the gas-phase dissociative electron attachment e⁻ + GeBr3I → GeBr3 + I⁻ by B2GP-PLYP-D3(BJ)//ωB97X-D3(BJ) (remark: not checked against measurements) => reaction threshold energy from thermochemistry at 0 K -0.46 eV
HF/C49-TiSi2(021) (Si-terminated, a < c < b) by RPBE//rev-vdW-DF2 (remark: the same calculation in rev-vdW-DF2 missed its lab check) => adsorption energy (negative values indicate binding) -0.08 eV
MoO2Cl2_ads + AlH3_ads → AlH3Cl_ads + MoO2Cl_ads over Mo(110) by optB88-vdW//rev-vdW-DF2 (remark: the same calculation in rev-vdW-DF2 missed its lab check; only an estimate, as no saddle converged) => activation barrier with respect to the separately adsorbed reactants 1.57 eV
an O vacancy in amorphous In-Ga-Zn oxide (In:Ga:Zn = 1:4:1), 174-atom sample no. 5 by r²SCAN (remark: a learned potential made the glass; not checked against measurements) => mean relative energy of all O-site configurations, each locally relaxed only, vs. the lowest-energy structure found, charge +2 1.87 eV, σ(E) across all O sites, charge state +2, local relaxation only 0.83 eV
amorphous InGaZnO4 generated with a cooling rate of 3 K/ps, Zn atom (bonded to 4 O; 2.92 Å from the defect) at an O vacancy (charge 0; the missing O was bonded to 1 In, 1 Ga and 2 Zn; nearest metals Zn at 1.7 Å, Ga at 1.8 Å, Zn at 2.3 Å, In at 2.4 Å and Zn at 2.9 Å) by r²SCAN (remark: such values missed their lab check; a learned potential made the glass) => ⁶⁷Zn quadrupole coupling constant (C_Q) -20.6 MHz, quadrupolar asymmetry parameter ηQ 0.17
amorphous AlF3 model, ligand transfer F* + Al(CH3)3 → CH3* + AlF(CH3)2, which hands CH3 to a top Al atom (originally bonded to 5 F), A = 1.39 nm² per surface cell by transition-state theory on ωB97M-V//r²SCAN+rVV10 (remark: r2SCAN+rVV10 missed its lab check on barriers; a higher saddle may lie on the way; one site of one small amorphous model; the products lie above the transition state) => log10 of the reaction rate per free site (s⁻¹) from the gas at 1 Torr and 350 °C 4.4, log10 of the first-order rate constant in s⁻¹ for reaction of the adsorbed reactant at 150 °C 11.9, log10 of the first-order rate constant in s⁻¹ for reaction of the adsorbed reactant at 250 °C 12.0, log10 of the first-order rate constant in s⁻¹ for reaction of the adsorbed reactant at 350 °C 12.2
gold in Fm-3m, #225, free-standing [111] nanowire (d = 1.31 nm), 55 atoms per unit cell by RPBE on rescaled r²SCAN geometries (remark: this method missed its lab check on elements' work functions) => work function Φ 4.92 eV
gas-phase reaction Sc(triaz)3 → Sc(triaz)2 + triaz, triaz: 1,3-diisopropyltriazenido by a collision-limit estimate on ωB97M-V//PBE0-D3(BJ) (remark: not checked against measurements; the functionals disagree widely) => log10 k∞ (s⁻¹), upper bound, 200 °C -28.1, log10 k∞ (s⁻¹), upper bound, 300 °C -18.9, log10 k∞ (s⁻¹), upper bound, 400 °C -12.4
the gas-phase reaction ScCl3(SMe2) → ScCl3 + Me2S by PBE0-D3(BJ) => Sc-S bond distance to the departing ligand in the reactant complex 2.612 angstrom, overall Wiberg-Mayer bond order between the leaving ligand and the rest of the complex 0.47, relaxed force constant (1/compliance constant) of the scissile bond 81 N/m, Σq_Bader over the atoms of the leaving ligand, reactant state 0.12 e, De to unrelaxed fragments 145 kJ/mol
4H-silicon carbide, sulfur dopant on a silicon site, 4H polytype, charge +2, on the Si site with 4 C at 1.88 to 1.89 Å, atom: Si with 4 C at 1.86 to 1.95 Å, 3.1 Å from the defect by PBEsol ΔSCF on r²SCAN geometries (remark: such values missed their lab check; the frozen core may make Si's shifts 10 to 20% too large) => Si 2p binding energy shift with respect to the corresponding site in the pristine bulk 0.93 eV, ΔEB(Si 2p) relative to the perfect-crystal Si site average 0.91 eV
bare Ru(0001) surface, reaction PC4H11O3* + PC4H10O3* → P2C8H19O5* + H2O* at a full inhibitor layer of butylphosphonic acid (bound by BuPO3H2 → PC4H10O3* + ½ H2; 5.7 per nm²), slab cell with a surface area of 1.57 nm² by transition-state theory on r²SCAN+rVV10 (remark: this method missed its lab check on layers' densities and losses; a lower path may exist; other bonds change too) => forward Arrhenius activation energy at 250 °C 1.63 eV, log10(A/s⁻¹) for the forward reaction at 250 °C 13.4, common logarithm of the forward-reaction rate coefficient in s⁻¹ at 250 °C -2.3, log10 of the one-way (forward) rate per site in s⁻¹ at 250 °C, with no reverse reaction -2.3
gaseous 1,2,4,5-C6H2F4, name: 1,2,4,5-tetrafluorobenzene by PBE0-D3(BJ)//ωB97X-D3(BJ) (remark: this method's mean absolute error is over its lab check's limit; the ion is at best metastable) => adiabatic EA -0.16 eV
copper dialuminide in I4/mcm, #140, unsupported 2.26-nm-thick nanosheet with (110) faces, made, 21 atomic layers, symmetric Al termination, as-cut d12 = 1.35 Å to the subsurface Al layer, T = 300 K, I ∥ [001], atomic-sphere projection by r²SCAN => fraction of the ballistic conductance carried by layer 7 from the top (Cu) 10.4 %, fraction of the ballistic conductance carried by layer 8 from the top (Al) 2.1 %, fraction of the ballistic conductance carried by layer 9 from the top (Al) 4.5 %, fraction of the ballistic conductance carried by layer 10 from the top (Al) 2.1 %, fraction of the ballistic conductance carried by layer 11 from the top (Cu) 10.8 %
hexagonal gallium nitride, nickel interstitial, charge +2, spin 1, about C3v symmetry, nucleus: N with 4 Ga at 1.99 to 2.01 Å and 1 Ni at 2.32 Å, 2.32 Å from the atom with the most spin, mean of 3 alike by DD-PBE0 on HSE06 geometries => isotropic hyperfine parameter A_iso of ¹⁴N 8.88 MHz, axial part b of the ¹⁴N hyperfine interaction (A∥ = a_iso + 2b) 2.22 MHz, ¹⁴N NQCC -0.82 MHz, net spin within the atom's Voronoi cell 0.073 electrons
dissociation of gaseous LiI into Li and I atoms by ωB97M-V//ωB97X-D3(BJ) (remark: not checked against measurements) => 0 K bond dissociation energy 3.49 eV
H-Si(111) surface with each top Si atom singly terminated, etch step (*Si)3SiH + I(g) → (*Si)3Si• + HI(g) (I• taking H), 1.15 nm² slab model by r²SCAN+rVV10 (remark: this method missed its lab check on barriers; semilocal DFT tends to lower or remove radicals' barriers; the product is barely a minimum; the saddle may be that of another motion) => reverse barrier from the adsorbed products 0.02 eV
a free-standing (110) film of 4 cation layers cut from tetragonal (P42/nmc) HfO2, indexed on a 3.6 × 3.6 × 5.2 Å cell, with 2 H2O taken up on each face per 26 Å² cell by r²SCAN+rVV10 (remark: not checked against measurements) => surface excess stress parallel to the cell edge of length 5.04 Å (positive values indicate tension) -0.93 N/m, surface stress perpendicular to the 5.04 Å cell edge (tensile positive) 0.07 N/m, magnitude of the surface shear stress along the 5.04 Å cell edge 0.01 N/m
SiI2 adsorbed on Si-terminated IrSi(011) (axes b < a < c) by detailed balance with unit sticking on rev-vdW-DF2 (remark: this method missed its lab check on binding energies) => desorption rate constant at 200 °C, log10(k/s⁻¹) -17.0, desorption rate constant at 300 °C, log10(k/s⁻¹) -11.0, desorption rate constant at 400 °C, log10(k/s⁻¹) -6.8
loss of SiH3 from Ti(SiH3)Cl3 to give TiCl3 in the gas phase by B2GP-PLYP-D3(BJ)//ωB97X-D3(BJ) (remark: not checked against measurements) => 0 K bond dissociation energy 1.85 eV
adsorbed CH4 on β-Si3N4(0001) with surface densities of 6.0 nm⁻² OH and 6.0 nm⁻² NH, not dissociated, surface concentration 0.67E14 cm-2 by HSE06-D3//r²SCAN+rVV10 (remark: not checked against measurements; the surface is metastable, as it has a lower form) => E_ads (negative for stable adsorption) -0.15 eV
SiH3SiHSiH3 adsorbed on the Si-terminated (112) surface of tetragonal MoSi2 precovered with Si at 16.9 nm⁻², lateral cell area: 1.24 nm² by rev-vdW-DF2 (remark: the surface itself rearranges; the layer rearranges into a lower form than its reference; the layer has a lower arrangement that the search missed) => d_min(Si_ads-Si_surf) 2.36 angstrom, maximum Si–H bond distance in the adsorbate 1.51 angstrom, r(Si–Si) within the adsorbate 2.36 angstrom
amorphous ternary oxide containing indium and zinc in a mole ratio of 1 to 3, O atom (bonded to 2 In and 3 Zn; 2.70 Å from the defect) at an O vacancy (charge +2; the missing O was bonded to 2 In and 2 Zn; nearest metals In at 2.2 Å, Zn at 2.5 Å, Zn at 2.5 Å, In at 2.7 Å and In at 3.2 Å) by r²SCAN (remark: such values missed their lab check; a learned potential made the glass) => oxygen-17 quadrupolar coupling C_Q 1.63 MHz, quadrupolar asymmetry parameter ηQ 0.60
MoF6 adsorbed on Mo/N-terminated β-Mo2N(001) by RPBE//rev-vdW-DF2 (remark: the same calculation in rev-vdW-DF2 missed its lab check on binding energies) => harmonic-oscillator adsorption free energy at 10 Pa, 200 °C -1.31 eV, harmonic-oscillator adsorption free energy at 10 Pa, 300 °C -1.06 eV, harmonic-oscillator adsorption free energy at 10 Pa, 400 °C -0.80 eV
methylated amorphous SiO2 as a model for SiOCH, with 2.8 Si–CH3 nm⁻² and 1.4 OH nm⁻², reaction O-H* + Si(nPr)Cl3 → O-Si(nPr)Cl2* + HCl (Si(nPr)Cl3 = trichloro(propyl)silane), slab cell with a surface area of 1.45 nm² by rev-vdW-DF2//r²SCAN+rVV10 (remark: r2SCAN+rVV10 missed its lab check on barriers; one patch of a glass that a learned potential made; the slab may have a lower form) => activation energy from the adsorbed state 1.08 eV, ETS − E(separated reactants) 0.45 eV